DFT results

Hf(NO3)4 adsorbed on a full inhibitor layer of acetylacetone (enol) (bound by Hacac + NH2* → C5H7O2* + NH3; 3.4 per nm²), less one molecule per cell, on a-Si3N4 with an areal density of 4.3 per nm² for NH2 and 4.3 per nm² for NH (cell footprint 1.16 nm², gas pressure set to 10 Pa) was studied in transition-state theory on rev-vdW-DF2//r2SCAN+rVV10 (remark: not checked against measurements; one patch of a glass that a learned potential made; the slab has a lower form; with estimated vibrations), where its log10 θ_mol,eq (fractional, non-reactive) at 250 °C equals -2.7. Within transition-state theory on r2SCAN+rVV10, RuO4 adsorbed on a full inhibitor layer of butanal (bound by butanal → C4H7O* + ½ H2; 3.8 per nm²) on bare ruthenium(0001) (cell footprint 1.57 nm², gas pressure set to 10 Pa) (remark: not checked against measurements; it binds more strongly between the inhibitors; the adsorbed precursor is ionized, so this holds only at about one per cell; with estimated vibrations) is found to have a log10 θ_mol,eq (fractional, non-reactive) at 250 °C of -1.6. Within transition-state theory on rev-vdW-DF2//r2SCAN+rVV10, MoO2Cl2 adsorbed on a full inhibitor layer of methanesulfonic acid (bound by MeSO3H + OH* → CH3SO3* + H2O; 3.6 per nm²) on a-Al2O3 (7.2 OH/nm²) (cell footprint 1.11 nm², gas pressure set to 10 Pa) (remark: not checked against measurements; one patch of a glass that a learned potential made; the slab has a lower form; with estimated vibrations) is found to have a log10 θ_mol,eq (fractional, non-reactive) at 400 °C of -9.1. Within transition-state theory on r2SCAN+rVV10, MoO2Br2 adsorbed on bare Cu(111) (0.88 nm² cell, gas at 10 Pa) is found to have a log10 θ_mol,eq (fractional, non-reactive) at 250 °C of 0.0.